DFT results

transition-state theory on rev-vdW-DF2//r2SCAN+rVV10 gives the etch step (*N)2SiF2 + HF(g) + NH3(g) → (*N)SiF3 + *NH + NH3(g) (HF breaking the Si-N back bond, with NH3 as the proton's relay; once the site has reacted with 1 HF; the site also has a dative bond to *NH2) on β-Si<sub>3</sub>N<sub>4</sub>(0001) with OH and NH coverages of 6.0 and 6.0 nm⁻² (1.50 nm² cell) (remark: r2SCAN+rVV10 missed its lab check on barriers; a higher saddle may lie on the way; a lower adsorbed state, with the proton already passed, may exist; a lower path may exist; a proton is already shared or passed in the adsorbed state; the saddle covers only a later part of the step; the surface is metastable, as it has a lower form) a log10 of the rate constant of crossing the barrier in s⁻¹ (from the adsorbed state, 25 °C) of -16.3, a log10 of the rate constant of crossing the barrier in s⁻¹ (from the adsorbed state, 250 °C) of -3.9 and a log10 of the rate constant of crossing the barrier in s⁻¹ (from the adsorbed state, 600 °C) of 2.8.
LAK + Landauer transport gives the Σ19 (331)[1-10] symmetric tilt grain boundary in fcc Al (remark: the same calculation in r2SCAN missed its lab check) a specific resistance of 0.384 fΩ m², a mean electron reflection probability of 34.1 % and a Landauer conductance per area of 0.8886 ×10¹⁵ S/m².
harmonic transition-state theory on rev-vdW-DF2 predicts that dissociation of adsorbed CH<sub>3</sub>CH into adsorbed CH<sub>2</sub>CH and an adsorbed H atom on Si-terminated MnP-type RhSi(011) (axes b < a < c) (remark: this method missed its lab check on barriers) has a log10 of the forward rate constant in s⁻¹ (200 °C) of 4.7, a log10 of the forward rate constant in s⁻¹ (300 °C) of 6.1, a log10 of the forward rate constant in s⁻¹ (400 °C) of 7.1 and a log10 of the backward rate constant in s⁻¹ (300 °C, per site at unit coverages) of 6.5.
PBEsol (partly with r2SCAN force constants) + T-matrix and Boltzmann transport gives a substitutional H impurity in Si (charge +1, H relaxed off the site, like an interstitial beside a vacancy, no free-carrier scattering, 1e20 defects/cm³) (remark: the same calculation in r2SCAN missed its lab check on dopants that give free carriers; from a small supercell, whose images affect the defect strongly; rough, as an atom is too loosely held to be harmonic; sensitive to a small gap between the defect's levels) a mean phonon-defect scattering rate from the force-constant change alone (1 THz) of 64 ns⁻¹, a mean phonon-defect scattering rate from the force-constant change alone (1.5 THz) of 150 ns⁻¹, a mean phonon-defect scattering rate from the force-constant change alone (2 THz) of 330 ns⁻¹, a mean phonon-defect scattering rate from the force-constant change alone (3 THz) of 75 ns⁻¹, a mean phonon-defect scattering rate from the force-constant change alone (4 THz) of 120 ns⁻¹ and a mean phonon-defect scattering rate from the force-constant change alone (6 THz) of 110 ns⁻¹.
transition-state theory on HSE06-D3(BJ)//r2SCAN+rVV10 predicts that the reaction C4H4N* + H* → pyrrole at a full inhibitor layer of pyrrole (bound by pyrrole + OH* → C4H4N* + H2O; 2.7 per nm²) on OH-terminated amorphous Al<sub>2</sub>O<sub>3</sub> (7.2 OH nm⁻²) (1.11 nm² cell) (remark: r2SCAN+rVV10 missed its lab check on layers' densities and losses; one patch of a glass that a learned potential made; the slab has a lower form) has a Arrhenius activation energy of the forward reaction (250 °C) of 0.56 eV, a log10 of the rate constant of the forward reaction in s⁻¹ (250 °C) of 7.7, a log10 of the reverse rate constant in s⁻¹ (250 °C) of 6.1, a Arrhenius activation energy of desorption of the gaseous product (250 °C) of 0.58 eV and a log10 of the rate constant of desorption of the gaseous product in s⁻¹ (250 °C) of 10.2.
HSE06 on r2SCAN geometries predicts that an O atom (neighbours Ga at 1.86 Å (which has 4 O), Ga at 1.93 Å (5 O), In at 2.04 Å (5 O); 2.59 Å from the defect) at interstitial H (charge 0; as unbonded H; nearest metals Ga at 2.2 Å, Ga at 2.9 Å, Ga at 3.0 Å, Ga at 3.1 Å and Ga at 3.1 Å) in amorphous In-Ga mixed oxide with a molar In-to-Ga ratio of 1:5 (remark: a learned potential made the glass; this form is never the stable one in HSE06) has a net s spin on the atom (in its PAW sphere) of 0.001 electrons and a net p spin on the atom (in its PAW sphere) of 0.029 electrons.
r²SCAN gives an O atom (bonded to 2 Ga and 1 Zn; 2.95 Å from the defect) at an O vacancy holding one H (charge +1; as H on metal; the missing O was bonded to 2 In, 1 Ga and 1 Zn; nearest metals In at 2.0 Å, Zn at 2.2 Å, In at 2.8 Å, Ga at 3.3 Å and Ga at 3.5 Å) in InGaZnO<sub>4</sub> (amorphous, quench rate = 270 K/ps) (remark: not checked against measurements; a learned potential made the glass; includes a lasting rearrangement of the glass; without the cell's charged background, about 0.2 eV higher per unit of positive charge; with the core hole its sign may differ) an initial-state O 1s binding-energy shift (relative to its element's mean in the defect-free film) of -0.02 eV and an initial-state O 1s binding-energy shift (relative to the same atom without the defect) of -0.28 eV.
transition-state theory on HSE06-D3(BJ)//r2SCAN+rVV10 predicts that tricarbonyl(trimethylenemethane)ruthenium adsorbed on a full inhibitor layer of (dimethylamino)dimethyl(octyl)silane (bound by SiMe2(nOct)(NMe2) + H* → SiC10H23* + C2H7N; 0.7 per nm²) on SiOCH model surface of methylated a-SiO<sub>2</sub> (2.8 Si-CH<sub>3</sub>/nm², 1.4 OH/nm²) (1.45 nm² cell, gas at 10 Pa) (remark: not checked against measurements; one patch of a glass that a learned potential made; the slab may have a lower form; with estimated vibrations) has a log10 of the equilibrium fractional coverage by the intact molecule, ignoring reactions (250 °C) of -8.9.